r2SCAN+rVV10 with HSE06 band edges predicts that cubic SmRh (100)/tetragonal CsAuCl3 (001) (remark: this method failed a lab check: a barrier's change between two metals on one substrate; 4f levels left out) has an electron Schottky barrier of 0.12 eV and a hole Schottky barrier of 0.72 eV.
r2SCAN+rVV10 predicts that a cubic SrTiO3 (100)/rhombohedral CdCl2 (0001) junction has a work of separation W_sep of 0.28 J m⁻², a smallest cross-interface atomic separation of 3.19 Å and an interface dipole of -0.44 eV.